Computed values

Formula; Space group; Theory; Formation energy per atom [eV/atom]
Cu₆Pd₂Sn₃Sb; Pmm2, no. 25; MACE-MPA-0 (machine-learned potential); -0.02
VNi2Ge; I4/mmm; PBEsol; -0.27